DFT results

formula; symmetry; functional; remark; net magnetic moment [μB/atom]
Na2SO4; Pnma; r²SCAN; -; 0.0
cubic Mn5Te8; F-43m, cubic; r²SCAN; -; 1.5
monoclinic Cu2SiO4; P2/c, monoclinic; r²SCAN; -; 0.0
hexagonal YMgCu4; P6_3mc, hexagonal; r²SCAN; -; 0.0
Cu4Si3; I-4m2; r²SCAN; -; 0.0
triclinic Zn3Fe4S9; P1, triclinic; r²SCAN; -; 0.0
cubic Fe3Ag; Pm-3m, cubic; r²SCAN; -; 2.2
tetragonal Fe2AgGe; I4/mmm, tetragonal; r²SCAN; -; 0.0
tetragonal Ta3N4; P4/mmm, tetragonal; r²SCAN; -; 0.0
ScTi9Te12; C2/m; PBEsol; the magnetic order is undecided; 0.0
La2O3; I-43d; r²SCAN; -; 0.0
hexagonal LiBaBi; P6_3/mmc, hexagonal; r2SCAN+rVV10; -; 0.0